Simulation summary

YNbO₄ in P2/c, (001) surface plane, thickness t = 10.5 Å by HSE06@PBE -> valence band maximum below the vacuum level 8.38 eV
Hg₃SeTe₂ in P3m1, (11-20) surface plane, thickness t = 4.5 Å by PBEsol -> valence band maximum below the vacuum level 5.12 eV